First-principles data

We ran r2SCAN on the point defect $\mathrm{Cl_{Se}}$ (next to 4 Cd) in Cd$_3$ZnS$_2$Se$_2$ in P3m1 (1 in 8) and found that its lattice parameter a is 4.154 angstrom, its unit cell dimension c is 13.86 angstrom, its ⟨d⟩ from the doped site to its 4 NNs is 2.765 angstrom and its volumetric strain based on volume per atom is 1.100 %.

We ran PBEsol on Sc$_3$CoCu$_2$ in P4/mmm and found that its lattice parameter a is 3.135 angstrom and its unit cell dimension c is 9.689 angstrom.

We ran r2SCAN on Ti$_5$Zn$_2$Al in I4/mmm and found that its lattice parameter a is 3.997 angstrom and its unit cell dimension c is 15.91 angstrom.

When the point defect $\mathrm{Bi_{Te}}$ (3-fold site) in Cr$_4$VTe$_8$ in P$\bar{3}$m1 (1 in 16) is calculated with r2SCAN, the lattice parameter a is 7.927 angstrom, the unit cell dimension c is 6.196 angstrom, the ⟨d⟩ from the doped site to its 3 NNs is 2.874 angstrom and the volumetric strain based on volume per atom is 0.039 %.